DFT results

Ti-site P in amorphous Ti42C17N41, arithmetic mean over sites / RPBE on r²SCAN geometries (remark: not checked against measurements; a learned potential made the glass; only 1 site gave a value; sites were chosen for an easy hop of the host's atom) / vacancy-mechanism activation energy referenced to Ti self-diffusion, ΔE_m − E_b with E_b positive for attraction: 0.10 eV